## tetragonal TiPbO3, -2% biaxial strain in the (001) plane
PBE results
theoretical band gap: 1.64 eV